| Crystal | Symmetry | Theory | Dimensionless Fröhlich hole–phonon coupling constant |
|---|---|---|---|
| CaZn2(OH)6·2H2O | P21/c | r2SCAN meta-GGA | 7.60 |